{"compound": "diamond-cubic Ge", "space_group": "Fd-3m", "system": "vacancy of Ge next to a vacancy of Ge, at the measured lattice, charge -3, spin 1/2, about C1 symmetry, nucleus: Ge with 3 Ge at 2.49 to 2.52 Å, with the most spin", "method": "DD-PBE0 on HSE06 geometries", "remark": "probably depends on the cell's size; sensitive to the k-mesh; rough, as it's sensitive to the k-mesh; the isotropic part lacks core polarization", "isotropic hyperfine coupling A_iso of the ⁷³Ge nucleus [MHz]": -146, "anisotropic ⁷³Ge hyperfine coupling constant b (A∥ = a + 2b) [MHz]": -4.48}
{"compound": "rutile GeO₂", "system": "fluorine substituting for oxygen adjacent to a germanium monovacancy (FO–VGe), charge -2, spin 1/2, about Cs symmetry, nucleus: Ge with 6 O at 1.86 to 1.91 Å, 1.91 Å from the atom with the most spin", "method": "PBEsol on HSE06 geometries", "remark": "the isotropic part lacks core polarization", "isotropic hyperfine coupling A_iso of the ⁷³Ge nucleus [MHz]": 11.1, "anisotropic ⁷³Ge hyperfine coupling constant b (A∥ = a + 2b) [MHz]": 0.19}
{"compound": "zinc-blende Si₀.₅Ge₀.₅", "space_group": "F4̄3m", "system": "carbon substituting for silicon adjacent to a hydrogen interstitial defect (C_Si–Hᵢ), an ordered alloy, charge 0, spin 1/2, about C3v symmetry, nucleus: Ge with 4 Si at 2.39 to 2.40 Å, 3.65 Å from the atom with the most spin, mean of 3 alike", "method": "hybrid DFT (HSE06)", "remark": "the isotropic part lacks core polarization", "isotropic hyperfine coupling A_iso of the ⁷³Ge nucleus [MHz]": -18.0, "anisotropic ⁷³Ge hyperfine coupling constant b (A∥ = a + 2b) [MHz]": -1.50}
{"compound": "α-quartz SiO₂", "system": "germanium substituting for silicon adjacent to germanium substituting for silicon (GeSi–GeSi), charge -1, spin 1/2, about C1 symmetry, nucleus: Ge with 4 O at 1.72 to 1.75 Å, part of the defect, 2.87 Å from the atom with the most spin", "method": "hybrid DFT (HSE06)", "remark": "this charge is never the stable one; the isotropic part lacks core polarization", "isotropic hyperfine coupling A_iso of the ⁷³Ge nucleus [MHz]": 2.24, "anisotropic ⁷³Ge hyperfine coupling constant b (A∥ = a + 2b) [MHz]": 0.36}